formula  system  functional  remark  result
beta-silicon nitride  As on the Si site, charge 0, spin 1/2, about Cs symmetry, nucleus: N with 2 Si at 1.68 to 1.71 Å and 1 As at 1.93 Å, 1.93 Å from the atom with the most spin, mean of 2 alike  PBEsol on HSE06 geometries  this charge is never the stable one  ¹⁴N isotropic hyperfine coupling constant 82.0 MHz; b(¹⁴N) in A∥ = a + 2b 9.88 MHz; quadrupolar coupling constant CQ for nitrogen-14 -2.36 MHz; Voronoi atomic spin population ρ 0.208 electrons
hexagonal gallium nitride  complex formed by a H interstitial defect and a vacant Ga site, charge +1, spin 3/2, about Cs symmetry, nucleus: N with 4 Ga at 1.94 to 1.96 Å, 2.99 Å from the atom with the most spin, mean of 4 alike  hybrid DFT (HSE06)  a state with opposed spins is lower; the ground state is unsure  ¹⁴N isotropic hyperfine coupling constant 1.47 MHz; b(¹⁴N) in A∥ = a + 2b 0.83 MHz; quadrupolar coupling constant CQ for nitrogen-14 0.20 MHz; EFG asymmetry parameter η 0.42; Voronoi atomic spin population ρ 0.043 electrons; spin-up minus spin-down s occupation in the atom's PAW sphere 0.002 electrons